ZnCrSiO5 [P-1] / r2SCAN+U / fully spin-polarised energy range at the top of the valence band: 0.58 eV / CBM offset between the two spin channels: 1.92 eV
Rb7DyFe6O2(PO4)8 [P-1] / r2SCAN+U / fully spin-polarised energy range at the top of the valence band: 0.08 eV / CBM offset between the two spin channels: 0.25 eV
V3SI3Br4 [Cm] / r2SCAN+U+rVV10 / fully spin-polarised energy range at the top of the valence band: 0.12 eV / CBM offset between the two spin channels: 1.32 eV
potassium sodium plutonium oxide K2NaPu3O12 [R-3m] / r2SCAN+U / fully spin-polarised energy range at the top of the valence band: 0.08 eV / CBM offset between the two spin channels: 0.10 eV
PbVF5 [I4/m] / r2SCAN+U / fully spin-polarised energy range at the top of the valence band: 0.00 eV / CBM offset between the two spin channels: 0.64 eV
LuVO3 perovskite / r2SCAN+U / fully spin-polarised energy range at the top of the valence band: 2.39 eV / CBM offset between the two spin channels: 0.98 eV
cadmium ruthenium fluoride CdRuF6 [R-3] / DFT-r2SCAN / fully spin-polarised energy range at the top of the valence band: 0.72 eV / CBM offset between the two spin channels: 1.44 eV
strontium manganese fluoride Sr2MnF6 [P4_2/mnm] / r2SCAN+U / fully spin-polarised energy range at the top of the valence band: 2.87 eV / CBM offset between the two spin channels: 0.27 eV
Cs2ReClF6 [C2/m] / DFT-r2SCAN / fully spin-polarised energy range at the top of the valence band: 0.33 eV / CBM offset between the two spin channels: 0.83 eV
Ce3AsS5Cl2 [Cc] / DFT-r2SCAN / fully spin-polarised energy range at the top of the valence band: 1.37 eV / CBM offset between the two spin channels: 0.40 eV
zinc manganese fluoride Zn2MnF6 [R3] / r2SCAN+U / fully spin-polarised energy range at the top of the valence band: 1.96 eV / CBM offset between the two spin channels: 0.33 eV
copper magnesium manganese oxide CuMgMn3O8 [C2/m] / r2SCAN+U / fully spin-polarised energy range at the top of the valence band: 0.50 eV / CBM offset between the two spin channels: 0.47 eV